First-principles data

In$_{2}$AlGaO$_{6}$ [R3, no. 146]
functional: GGA-PBEsol
lattice parameter a: 5.232 Å
lattice constant c: 13.75 Å
crystal density: 6.454 g cm⁻³
average nearest-neighbour interatomic distance: 1.976 Å
smallest first-neighbour distance of gallium: 1.972 Å
distance from Ga to its farthest first-shell neighbor: 2.093 Å

Pb$_{2}$CdSeTe$_{2}$ [I4mm, no. 107]
functional: GGA-PBE
mean atomic volume: 31.3 Å³ per atom